DFT results

| Crystal | System | Method | Remark | Overall activation energy, largest rise from any state to a later one, with desorption included [eV] |
|---|---|---|---|---|
| α-cristobalite SiO2(101) terminated by 4.9 non-geminal single silanol groups per nm² | reaction O-SiMe3* + Zr(NMe2)4 → O-Zr(NMe2)3* + SiMe3(NMe2) (inhibitor's displacement; following O-H* + SiMe3(NMe2) → O-SiMe3* + HNMe2; the grafted Si is bonded to one O of the surface), lateral cell area of 1.63 nm² | RPBE//r2SCAN+rVV10 | not checked against measurements; a barrierless path may exist; includes a rearrangement after desorption; the saddle may be that of another motion | 3.45 |